Relaxed structures from a DFT study of Zn on Pt's site at the 1/2⟨110⟩ edge dislocation in Pt (Fm-3m)

They can include metastable forms and reference structures, such as a clean host or a free molecule. Learned potentials proposed many of the starting structures, and made any amorphous part.

The defect in the dipole's cell (Pt743Zn), relaxed in PBEsol with the first 502 atoms held:
744
Lattice="43.3988 0 0 0.072 27.0599 2.4003 0 0 9.6012" pbc="T T T"
Pt 17.412 1.173 0.75
Pt 43.316 1.232 0.742
Pt 14.518 1.335 0.722
Pt 2.809 1.381 0.715
Pt 5.726 1.518 0.681
Pt 11.602 1.488 0.688
Pt 8.665 1.58 0.66
Pt 23.445 7.534 0.747
Pt 37.28 7.6 0.739
Pt 20.682 7.667 0.737
Pt 40.041 7.738 0.734
Pt 17.937 7.819 0.743
Pt 42.781 7.883 0.747
Pt 26.065 0.703 0.82
Pt 23.182 0.847 0.796
Pt 20.296 1.009 0.775
Pt 40.439 1.08 0.767
Pt 26.212 7.436 0.76
Pt 28.977 7.391 0.767
Pt 31.743 7.41 0.764
Pt 34.511 7.485 0.752
Pt 2.082 8.025 0.79
Pt 15.229 7.973 0.779
Pt 12.57 8.113 0.848
Pt 4.732 8.146 0.865
Pt 9.952 8.165 0.94
Pt 7.347 8.165 0.953
Pt 4.16 3.632 1.438
Pt 13.181 3.594 1.448
Pt 7.147 3.736 1.368
Pt 10.206 3.72 1.379
Pt 38.896 3.206 1.547
Pt 18.976 3.287 1.53
Pt 16.093 3.446 1.497
Pt 41.762 3.354 1.523
Pt 1.244 3.5 1.489
Pt 27.537 2.889 1.6
Pt 30.361 2.869 1.604
Pt 33.193 2.94 1.588
Pt 24.699 2.99 1.579
Pt 21.845 3.13 1.555
Pt 36.039 3.062 1.568
Pt 24.885 9.754 1.558
Pt 22.155 9.873 1.556
Pt 19.439 10.027 1.564
Pt 41.279 10.098 1.567
Pt 16.738 10.197 1.588
Pt 0.58 10.257 1.594
Pt 3.273 10.402 1.622
Pt 14.047 10.358 1.616
Pt 5.969 10.489 1.647
Pt 11.354 10.469 1.641
Pt 19.589 16.937 1.589
Pt 16.879 17.1 1.604
Pt 14.154 17.236 1.605
Pt 3.203 17.269 1.608
Pt 5.941 17.346 1.603
Pt 11.42 17.329 1.602
Pt 8.681 17.368 1.6
Pt 8.66 10.507 1.666
Pt 8.688 5.866 1.974
Pt 5.533 5.843 2.118
Pt 2.531 5.758 2.249
Pt 11.842 5.82 2.151
Pt 20.533 5.422 2.327
Pt 37.377 5.354 2.34
Pt 40.203 5.492 2.32
Pt 17.694 5.571 2.301
Pt 43.044 5.632 2.295
Pt 14.817 5.712 2.26
Pt 4.418 26.31 2.348
Pt 28.963 5.125 2.381
Pt 31.757 5.147 2.376
Pt 26.166 5.177 2.37
Pt 34.561 5.232 2.36
Pt 23.356 5.284 2.35
Pt 23.561 12.097 2.366
Pt 20.851 12.245 2.371
Pt 18.147 12.415 2.383
Pt 42.578 12.48 2.388
Pt 1.885 12.632 2.4
Pt 15.444 12.582 2.395
Pt 4.597 12.744 2.408
Pt 12.735 12.714 2.404
Pt 7.311 12.796 2.412
Pt 10.022 12.786 2.411
Pt 21.097 19.15 2.407
Pt 18.365 19.305 2.425
Pt 15.608 19.448 2.42
Pt 1.774 19.486 2.419
Pt 4.543 19.587 2.405
Pt 7.31 19.64 2.396
Pt 10.076 19.632 2.397
Pt 12.842 19.562 2.407
Pt 21.693 25.793 2.423
Pt 18.806 25.957 2.397
Pt 42.058 26.018 2.387
Pt 15.921 26.121 2.374
Pt 1.537 26.17 2.368
Pt 13.036 26.275 2.353
Pt 1.36 1.307 3.129
Pt 15.967 1.255 3.136
Pt 13.063 1.415 3.107
Pt 4.264 1.453 3.1
Pt 10.136 1.548 3.07
Pt 7.193 1.566 3.065
Pt 35.895 7.538 3.145
Pt 22.062 7.597 3.141
Pt 19.306 7.742 3.137
Pt 38.662 7.667 3.135
Pt 41.415 7.81 3.138
Pt 24.624 0.771 3.207
Pt 21.739 0.927 3.186
Pt 18.854 1.091 3.163
Pt 41.877 1.156 3.155
Pt 27.594 7.406 3.165
Pt 30.36 7.392 3.167
Pt 33.126 7.441 3.159
Pt 24.828 7.48 3.154
Pt 16.577 7.897 3.157
Pt 0.738 7.955 3.165
Pt 13.893 8.047 3.209
Pt 3.413 8.092 3.224
Pt 22.232 14.465 3.167
Pt 19.528 14.634 3.18
Pt 16.824 14.803 3.191
Pt 0.512 14.858 3.198
Pt 14.113 14.948 3.196
Pt 3.228 14.984 3.2
Pt 11.395 15.045 3.199
Pt 5.949 15.063 3.201
Pt 8.673 15.086 3.201
Pt 17.132 21.625 3.233
Pt 3.105 21.793 3.205
Pt 14.31 21.76 3.21
Pt 5.91 21.883 3.187
Pt 8.705 21.911 3.182
Pt 11.502 21.864 3.191
Pt 6.042 8.174 3.312
Pt 11.258 8.158 3.294
Pt 19.969 21.476 3.258
Pt 8.649 8.152 3.365
Pt 5.642 3.694 3.805
Pt 8.679 3.743 3.753
Pt 11.704 3.664 3.817
Pt 20.412 3.208 3.944
Pt 40.328 3.28 3.936
Pt 17.537 3.367 3.915
Pt 43.2 3.428 3.908
Pt 14.642 3.522 3.876
Pt 2.696 3.568 3.866
Pt 26.121 2.932 3.99
Pt 28.95 2.867 4.005
Pt 31.775 2.895 3.998
Pt 34.614 2.997 3.978
Pt 23.274 3.057 3.967
Pt 37.467 3.132 3.958
Pt 26.252 9.711 3.96
Pt 23.519 9.808 3.956
Pt 20.795 9.947 3.958
Pt 39.924 10.019 3.959
Pt 18.087 10.111 3.975
Pt 42.631 10.178 3.98
Pt 1.927 10.334 4.009
Pt 15.392 10.281 4.002
Pt 12.701 10.422 4.028
Pt 4.62 10.455 4.034
Pt 20.938 16.852 3.976
Pt 18.236 17.021 3.999
Pt 1.836 17.214 4.011
Pt 15.518 17.173 4.006
Pt 4.572 17.314 4.006
Pt 12.788 17.289 4.004
Pt 7.311 17.365 4.002
Pt 10.051 17.356 4.001
Pt 18.685 23.761 4.029
Pt 15.818 23.917 4.005
Pt 1.624 23.961 3.997
Pt 4.471 24.086 3.977
Pt 12.964 24.055 3.982
Pt 7.304 24.162 3.959
Pt 10.127 24.151 3.961
Pt 7.317 10.505 4.061
Pt 10.005 10.495 4.056
Pt 21.567 23.601 4.061
Pt 7.119 5.864 4.41
Pt 10.266 5.852 4.442
Pt 4.008 5.808 4.603
Pt 13.348 5.773 4.622
Pt 21.946 5.351 4.739
Pt 38.789 5.422 4.731
Pt 19.116 5.496 4.715
Pt 16.263 5.643 4.684
Pt 41.62 5.563 4.709
Pt 1.079 5.698 4.677
Pt 11.596 26.341 4.74
Pt 5.856 26.368 4.736
Pt 8.725 26.417 4.723
Pt 27.565 5.142 4.778
Pt 30.359 5.126 4.781
Pt 24.762 5.225 4.761
Pt 33.158 5.183 4.77
Pt 35.968 5.289 4.751
Pt 22.205 12.166 4.768
Pt 19.498 12.329 4.777
Pt 16.796 12.501 4.79
Pt 0.532 12.559 4.795
Pt 3.24 12.694 4.805
Pt 14.09 12.654 4.8
Pt 5.954 12.777 4.811
Pt 8.666 12.799 4.812
Pt 11.379 12.758 4.808
Pt 19.736 19.228 4.82
Pt 16.989 19.379 4.824
Pt 3.159 19.541 4.813
Pt 14.225 19.51 4.814
Pt 5.927 19.62 4.8
Pt 8.693 19.644 4.795
Pt 11.458 19.604 4.801
Pt 23.141 25.712 4.838
Pt 20.248 25.875 4.81
Pt 17.364 26.039 4.785
Pt 0.098 26.094 4.778
Pt 2.978 26.243 4.759
Pt 14.478 26.2 4.764
Pt 43.316 1.232 5.543
Pt 14.518 1.335 5.522
Pt 2.809 1.381 5.516
Pt 5.725 1.518 5.482
Pt 11.602 1.488 5.488
Pt 8.665 1.58 5.461
Pt 23.445 7.534 5.547
Pt 37.28 7.6 5.54
Pt 20.682 7.667 5.538
Pt 40.041 7.738 5.535
Pt 17.937 7.819 5.544
Pt 42.781 7.883 5.548
Pt 26.065 0.703 5.62
Pt 23.182 0.847 5.596
Pt 20.296 1.009 5.575
Pt 40.439 1.08 5.568
Pt 17.412 1.173 5.55
Pt 26.212 7.436 5.561
Pt 28.977 7.391 5.568
Pt 31.743 7.41 5.564
Pt 34.511 7.485 5.552
Pt 2.082 8.025 5.591
Pt 15.229 7.973 5.579
Pt 12.57 8.113 5.649
Pt 20.88 14.547 5.573
Pt 18.177 14.72 5.586
Pt 1.869 14.926 5.6
Pt 15.47 14.881 5.594
Pt 4.588 15.03 5.601
Pt 12.755 15.003 5.598
Pt 7.311 15.082 5.602
Pt 10.034 15.073 5.6
Pt 18.548 21.551 5.645
Pt 1.698 21.734 5.615
Pt 15.719 21.695 5.622
Pt 4.509 21.844 5.595
Pt 12.904 21.818 5.6
Pt 7.308 21.906 5.583
Pt 10.102 21.896 5.585
Pt 4.732 8.146 5.665
Pt 9.952 8.165 5.741
Pt 21.398 21.403 5.675
Pt 7.347 8.165 5.753
Pt 4.16 3.632 6.238
Pt 13.181 3.594 6.249
Pt 7.147 3.735 6.168
Pt 10.206 3.72 6.18
Pt 38.896 3.205 6.348
Pt 18.976 3.287 6.331
Pt 16.093 3.446 6.298
Pt 41.762 3.354 6.324
Pt 1.244 3.5 6.29
Pt 27.537 2.889 6.4
Pt 30.361 2.869 6.405
Pt 33.193 2.94 6.389
Pt 24.699 2.99 6.379
Pt 21.845 3.13 6.356
Pt 36.039 3.062 6.368
Pt 24.885 9.754 6.358
Pt 22.155 9.873 6.356
Pt 19.439 10.027 6.365
Pt 41.279 10.098 6.368
Pt 16.738 10.197 6.388
Pt 0.58 10.257 6.395
Pt 3.273 10.402 6.422
Pt 14.048 10.358 6.416
Pt 5.969 10.489 6.448
Pt 11.354 10.469 6.441
Pt 19.589 16.937 6.389
Pt 16.879 17.1 6.404
Pt 14.154 17.236 6.406
Pt 3.203 17.269 6.409
Pt 5.941 17.346 6.404
Pt 11.42 17.329 6.403
Pt 8.681 17.368 6.401
Pt 20.124 23.681 6.444
Pt 17.25 23.84 6.417
Pt 0.196 23.89 6.408
Pt 3.049 24.027 6.387
Pt 14.389 23.989 6.393
Pt 5.89 24.133 6.367
Pt 11.543 24.111 6.371
Pt 8.715 24.169 6.358
Pt 8.66 10.507 6.466
Pt 8.688 5.866 6.775
Pt 5.533 5.843 6.918
Pt 2.531 5.758 7.05
Pt 11.842 5.82 6.951
Pt 20.533 5.422 7.128
Pt 37.377 5.354 7.141
Pt 40.203 5.492 7.121
Pt 17.694 5.571 7.102
Pt 43.044 5.632 7.095
Pt 14.817 5.712 7.061
Pt 4.418 26.31 7.148
Pt 7.292 26.408 7.126
Pt 10.159 26.393 7.129
Pt 28.963 5.125 7.181
Pt 31.757 5.147 7.177
Pt 26.166 5.177 7.171
Pt 34.561 5.232 7.161
Pt 23.356 5.284 7.151
Pt 23.561 12.097 7.166
Pt 20.851 12.245 7.172
Pt 18.147 12.415 7.183
Pt 42.578 12.48 7.188
Pt 1.885 12.632 7.2
Pt 15.444 12.582 7.196
Pt 4.597 12.744 7.208
Pt 12.735 12.714 7.205
Pt 7.311 12.796 7.213
Pt 10.022 12.786 7.211
Pt 21.097 19.15 7.208
Pt 18.365 19.305 7.225
Pt 15.608 19.448 7.22
Pt 1.774 19.486 7.22
Pt 4.543 19.587 7.206
Pt 7.31 19.64 7.197
Pt 10.076 19.632 7.197
Pt 12.842 19.562 7.208
Pt 21.693 25.793 7.224
Pt 18.806 25.957 7.197
Pt 42.058 26.018 7.188
Pt 15.921 26.121 7.175
Pt 1.537 26.17 7.169
Pt 13.036 26.275 7.153
Pt 1.36 1.307 7.93
Pt 15.967 1.255 7.937
Pt 13.063 1.415 7.907
Pt 4.264 1.453 7.901
Pt 10.136 1.548 7.87
Pt 7.193 1.566 7.866
Pt 35.895 7.538 7.946
Pt 22.062 7.597 7.942
Pt 19.306 7.742 7.938
Pt 38.662 7.667 7.936
Pt 41.415 7.81 7.938
Pt 24.624 0.771 8.008
Pt 21.739 0.927 7.986
Pt 18.854 1.091 7.963
Pt 41.877 1.156 7.956
Pt 27.594 7.406 7.965
Pt 30.36 7.392 7.967
Pt 33.126 7.441 7.959
Pt 24.828 7.48 7.954
Pt 16.577 7.897 7.957
Pt 0.738 7.955 7.966
Pt 13.893 8.047 8.01
Pt 3.413 8.092 8.025
Pt 22.232 14.465 7.968
Pt 19.528 14.634 7.98
Pt 16.824 14.803 7.991
Pt 0.512 14.858 7.998
Pt 14.113 14.948 7.997
Pt 3.228 14.984 8.001
Pt 11.395 15.045 7.999
Pt 5.949 15.063 8.002
Pt 8.673 15.086 8.002
Pt 17.132 21.625 8.033
Pt 3.105 21.793 8.005
Pt 14.31 21.76 8.011
Pt 5.91 21.883 7.988
Pt 8.705 21.911 7.982
Pt 11.502 21.864 7.991
Pt 6.042 8.174 8.112
Pt 11.258 8.158 8.095
Pt 19.969 21.476 8.059
Pt 8.649 8.152 8.166
Pt 5.642 3.694 8.605
Pt 8.679 3.743 8.554
Pt 11.704 3.664 8.617
Pt 20.412 3.208 8.744
Pt 40.328 3.28 8.737
Pt 17.537 3.367 8.716
Pt 43.2 3.428 8.709
Pt 14.642 3.523 8.676
Pt 2.696 3.568 8.667
Pt 26.121 2.932 8.791
Pt 28.95 2.867 8.806
Pt 31.775 2.895 8.799
Pt 34.614 2.997 8.779
Pt 23.274 3.057 8.768
Pt 37.467 3.132 8.758
Pt 26.252 9.711 8.76
Pt 23.519 9.808 8.757
Pt 20.795 9.947 8.759
Pt 39.924 10.019 8.759
Pt 18.087 10.111 8.775
Pt 42.631 10.178 8.78
Pt 1.927 10.334 8.809
Pt 15.392 10.281 8.803
Pt 12.701 10.422 8.828
Pt 4.62 10.455 8.834
Pt 20.938 16.852 8.777
Pt 18.236 17.021 8.799
Pt 1.836 17.214 8.811
Pt 15.518 17.173 8.807
Pt 4.572 17.314 8.806
Pt 12.788 17.289 8.805
Pt 7.311 17.365 8.802
Pt 10.051 17.356 8.802
Pt 18.685 23.761 8.83
Pt 15.818 23.917 8.805
Pt 1.624 23.961 8.798
Pt 4.471 24.086 8.777
Pt 12.964 24.055 8.782
Pt 7.304 24.162 8.76
Pt 10.127 24.151 8.762
Pt 7.317 10.505 8.862
Pt 10.005 10.495 8.857
Pt 21.567 23.601 8.862
Pt 7.119 5.864 9.211
Pt 10.266 5.852 9.242
Pt 4.008 5.808 9.403
Pt 13.348 5.773 9.423
Pt 21.946 5.351 9.539
Pt 38.789 5.422 9.531
Pt 19.116 5.496 9.516
Pt 16.263 5.643 9.485
Pt 41.62 5.563 9.51
Pt 1.079 5.698 9.477
Pt 11.596 26.341 9.541
Pt 5.856 26.368 9.536
Pt 8.725 26.417 9.523
Pt 27.565 5.142 9.578
Pt 30.359 5.126 9.581
Pt 24.762 5.225 9.562
Pt 33.158 5.183 9.57
Pt 35.968 5.289 9.551
Pt 22.205 12.166 9.569
Pt 19.498 12.329 9.577
Pt 16.796 12.501 9.59
Pt 0.532 12.559 9.595
Pt 3.24 12.694 9.605
Pt 14.09 12.654 9.601
Pt 5.954 12.777 9.611
Pt 8.666 12.799 9.613
Pt 11.379 12.758 9.609
Pt 19.736 19.228 9.62
Pt 16.989 19.379 9.625
Pt 3.159 19.541 9.613
Pt 14.225 19.51 9.614
Pt 5.927 19.62 9.6
Pt 8.693 19.644 9.596
Pt 11.458 19.604 9.602
Pt 23.141 25.712 9.638
Pt 20.248 25.875 9.61
Pt 17.364 26.039 9.586
Pt 0.098 26.094 9.578
Pt 2.978 26.243 9.559
Pt 14.478 26.2 9.565
Pt 20.88 14.547 10.374
Pt 18.177 14.72 10.386
Pt 1.869 14.926 10.4
Pt 15.47 14.881 10.395
Pt 4.588 15.03 10.401
Pt 12.755 15.003 10.398
Pt 7.311 15.082 10.402
Pt 10.034 15.073 10.401
Pt 18.548 21.551 10.445
Pt 1.698 21.734 10.415
Pt 15.719 21.695 10.422
Pt 4.509 21.844 10.396
Pt 12.904 21.818 10.4
Pt 7.308 21.906 10.383
Pt 10.102 21.896 10.385
Pt 21.398 21.403 10.475
Pt 20.124 23.681 11.244
Pt 17.25 23.84 11.217
Pt 0.196 23.89 11.208
Pt 3.049 24.027 11.188
Pt 14.389 23.989 11.194
Pt 5.89 24.133 11.167
Pt 11.543 24.111 11.171
Pt 8.715 24.169 11.158
Pt 7.292 26.408 11.927
Pt 10.159 26.393 11.93
Pt 28.937 0.622 0.838
Pt 31.805 0.654 0.83
Pt 34.679 0.775 0.806
Pt 37.556 0.922 0.786
Pt 27.676 16.548 1.502
Pt 30.365 16.546 1.488
Pt 24.979 16.626 1.531
Pt 33.057 16.599 1.509
Pt 35.753 16.689 1.548
Pt 27.621 9.684 1.56
Pt 30.361 9.671 1.56
Pt 33.1 9.717 1.557
Pt 35.836 9.811 1.552
Pt 38.565 9.944 1.553
Pt 22.287 16.769 1.561
Pt 38.447 16.844 1.581
Pt 41.151 17.004 1.604
Pt 0.471 17.15 1.612
Pt 29.071 18.884 2.177
Pt 31.686 18.875 2.181
Pt 26.447 18.885 2.272
Pt 34.285 18.912 2.329
Pt 26.28 11.999 2.362
Pt 29.002 11.955 2.358
Pt 31.724 11.972 2.358
Pt 34.446 12.042 2.361
Pt 37.163 12.164 2.364
Pt 39.872 12.319 2.373
Pt 23.796 18.999 2.358
Pt 36.94 19.063 2.387
Pt 39.658 19.213 2.426
Pt 42.408 19.358 2.431
Pt 36.291 25.706 2.435
Pt 39.178 25.863 2.411
Pt 27.511 25.502 2.491
Pt 30.459 25.464 2.497
Pt 24.591 25.634 2.453
Pt 33.391 25.559 2.466
Pt 30.367 14.242 3.144
Pt 27.655 14.257 3.147
Pt 30.372 0.622 3.237
Pt 27.503 0.65 3.231
Pt 33.242 0.71 3.219
Pt 36.119 0.849 3.197
Pt 38.998 1.002 3.177
Pt 24.941 14.333 3.155
Pt 33.079 14.276 3.157
Pt 35.791 14.386 3.161
Pt 38.496 14.541 3.174
Pt 41.201 14.704 3.188
Pt 40.855 21.532 3.249
Pt 0.287 21.671 3.227
Pt 35.108 21.249 3.316
Pt 22.841 21.331 3.296
Pt 38.008 21.386 3.274
Pt 25.799 21.219 3.39
Pt 32.067 21.178 3.491
Pt 28.924 21.168 3.573
Pt 29.021 16.533 3.89
Pt 31.713 16.545 3.893
Pt 26.327 16.575 3.919
Pt 34.409 16.613 3.931
Pt 23.632 16.69 3.946
Pt 28.99 9.668 3.961
Pt 31.73 9.683 3.959
Pt 34.469 9.754 3.955
Pt 37.202 9.872 3.952
Pt 37.099 16.761 3.968
Pt 39.796 16.925 3.996
Pt 42.508 17.08 4.01
Pt 39.288 23.666 4.045
Pt 42.161 23.817 4.019
Pt 33.493 23.375 4.131
Pt 24.473 23.452 4.109
Pt 36.403 23.511 4.077
Pt 27.435 23.328 4.176
Pt 30.485 23.297 4.197
Pt 27.743 18.864 4.626
Pt 30.346 18.874 4.576
Pt 25.12 18.932 4.72
Pt 32.966 18.87 4.668
Pt 30.363 11.949 4.759
Pt 24.919 12.041 4.763
Pt 27.64 11.967 4.759
Pt 33.086 11.992 4.764
Pt 35.805 12.094 4.764
Pt 38.518 12.239 4.767
Pt 41.225 12.4 4.78
Pt 35.616 18.988 4.771
Pt 22.452 19.073 4.788
Pt 38.296 19.14 4.821
Pt 41.028 19.288 4.833
Pt 0.389 19.425 4.826
Pt 37.736 25.786 4.825
Pt 40.617 25.941 4.799
Pt 28.99 25.462 4.898
Pt 31.933 25.499 4.883
Pt 26.051 25.561 4.872
Pt 34.844 25.632 4.853
Pt 29.011 14.236 5.545
Pt 31.722 14.25 5.549
Pt 28.938 0.621 5.638
Pt 31.805 0.656 5.63
Pt 34.678 0.775 5.608
Pt 37.559 0.924 5.588
Pt 26.298 14.286 5.551
Pt 34.436 14.327 5.56
Pt 23.586 14.393 5.562
Pt 37.144 14.461 5.568
Pt 39.848 14.624 5.582
Pt 42.555 14.783 5.594
Pt 42.272 21.603 5.637
Pt 24.305 21.269 5.729
Pt 36.567 21.322 5.699
Pt 39.434 21.462 5.664
Pt 33.621 21.203 5.788
Pt 27.36 21.186 5.89
Pt 30.505 21.161 5.96
Pt 27.68 16.543 6.307
Pt 30.369 16.526 6.29
Pt 24.98 16.624 6.334
Pt 33.06 16.573 6.317
Pt 27.621 9.683 6.361
Pt 30.361 9.666 6.361
Pt 33.1 9.715 6.359
Pt 35.836 9.808 6.354
Pt 38.565 9.943 6.354
Pt 35.75 16.686 6.358
Pt 22.286 16.768 6.362
Pt 38.441 16.847 6.386
Pt 41.147 17.005 6.406
Pt 0.47 17.15 6.412
Pt 40.727 23.743 6.432
Pt 25.948 23.385 6.538
Pt 34.946 23.445 6.508
Pt 23.016 23.523 6.483
Pt 37.846 23.591 6.462
Pt 28.963 23.295 6.598
Pt 32.003 23.319 6.566
Pt 29.058 18.873 6.996
Pt 31.663 18.857 7.007
Pt 26.44 18.882 7.076
Pt 34.258 18.926 7.144
Pt 29.001 11.947 7.159
Pt 26.279 11.997 7.162
Pt 31.725 11.968 7.163
Pt 34.445 12.044 7.166
Pt 37.165 12.158 7.164
Pt 39.873 12.319 7.174
Pt 23.794 18.999 7.159
Pt 36.925 19.072 7.211
Pt 39.652 19.216 7.232
Pt 42.406 19.357 7.231
Pt 36.289 25.71 7.239
Pt 39.178 25.864 7.212
Pt 27.521 25.498 7.287
Pt 30.463 25.462 7.299
Pt 24.594 25.634 7.253
Pt 33.383 25.557 7.272
Pt 30.364 14.233 7.944
Pt 27.656 14.254 7.948
Pt 30.37 0.624 8.039
Pt 27.5 0.653 8.032
Pt 33.242 0.71 8.019
Pt 36.117 0.847 7.996
Pt 38.998 1.001 7.979
Pt 24.942 14.332 7.956
Pt 33.077 14.304 7.956
Pt 35.793 14.385 7.961
Pt 38.496 14.543 7.974
Pt 41.201 14.704 7.988
Pt 40.859 21.532 8.049
Pt 0.288 21.67 8.026
Pt 22.84 21.332 8.096
Pt 35.079 21.267 8.134
Pt 38.005 21.391 8.08
Pt 25.798 21.221 8.185
Pt 31.996 21.156 8.315
Pt 28.934 21.17 8.366
Pt 29.036 16.537 8.694
Pt 26.333 16.574 8.719
Pt 31.722 16.577 8.707
Pt 34.394 16.65 8.741
Pt 23.633 16.69 8.747
Pt 28.991 9.667 8.763
Pt 31.731 9.687 8.761
Pt 34.468 9.76 8.757
Pt 37.202 9.872 8.754
Pt 37.087 16.773 8.771
Pt 39.793 16.926 8.796
Pt 42.508 17.079 8.81
Pt 39.292 23.666 8.845
Pt 42.163 23.817 8.819
Pt 33.461 23.354 8.941
Pt 24.474 23.452 8.907
Pt 36.399 23.514 8.878
Pt 27.438 23.327 8.97
Pt 30.472 23.307 9.012
Pt 27.764 18.866 9.426
Pt 30.424 18.898 9.378
Pt 25.132 18.934 9.52
Zn 32.98 18.876 9.459
Pt 24.92 12.041 9.564
Pt 27.641 11.968 9.561
Pt 30.364 11.957 9.561
Pt 33.085 12.011 9.563
Pt 35.804 12.101 9.565
Pt 38.518 12.24 9.568
Pt 41.225 12.4 9.581
Pt 35.538 19.008 9.571
Pt 22.461 19.074 9.588
Pt 38.288 19.14 9.618
Pt 41.03 19.287 9.632
Pt 0.388 19.424 9.626
Pt 34.835 25.626 9.649
Pt 37.734 25.785 9.624
Pt 40.617 25.941 9.6
Pt 28.981 25.468 9.703
Pt 31.927 25.501 9.688
Pt 26.052 25.56 9.67
Pt 29.013 14.245 10.345
Pt 31.723 14.274 10.347
Pt 26.298 14.286 10.351
Pt 34.433 14.347 10.358
Pt 23.586 14.393 10.362
Pt 37.143 14.464 10.366
Pt 39.849 14.622 10.381
Pt 42.556 14.782 10.395
Pt 42.274 21.603 10.438
Pt 24.304 21.27 10.529
Pt 36.561 21.318 10.49
Pt 39.437 21.459 10.461
Pt 33.568 21.169 10.597
Pt 27.345 21.188 10.68
Pt 30.472 21.178 10.787
Pt 40.727 23.742 11.232
Pt 25.942 23.385 11.339
Pt 34.954 23.439 11.295
Pt 23.015 23.523 11.283
Pt 37.851 23.587 11.258
Pt 28.94 23.303 11.41
Pt 31.999 23.323 11.373
